Computed values

1. bilayer of a-HfO2 on top of a-Al2O3, Hf atom (bonded to 1 H at 1.98 Å and 6 O at 2.03 to 2.30 Å; bonded to the added H; 5.7 Å into the amorphous HfO2 from the other interface) at interstitial H (charge -1; 4.2 Å into the amorphous HfO2 from the interface) in a stack: hybrid DFT (HSE06) (remark: one small model of the interface; includes a wider rearrangement of the stack) net charge on Hf from ground-state IAO population analysis 1.42 e
2. o-Hf0.5Zr0.5O2(100) on a-SiO2, Hf atom (bonded to 6 O at 1.99 to 2.59 Å and 1 H at 2.03 Å; bonded to the added H; 0.8 Å into the orthorhombic Hf0.5Zr0.5O2 from the interface) at an O vacancy with added 2 H (charge +2; at the interface) in a stack: hybrid DFT (HSE06) (remark: one small model of the interface; the alloy is an ordered stand-in) net charge on Hf from ground-state IAO population analysis 1.55 e
3. monoclinic HfO2(001) slab supported on non-crystalline SiO2, Hf atom (bonded to 6 O at 1.90 to 2.79 Å; 2.4 Å from the defect's centre; 0.9 Å into the monoclinic HfO2 from the interface) at an O vacancy (charge +2; 2.5 Å into the monoclinic HfO2 from the interface) in a stack: hybrid DFT (HSE06) (remark: one small model of the interface) net charge on Hf from ground-state IAO population analysis 1.60 e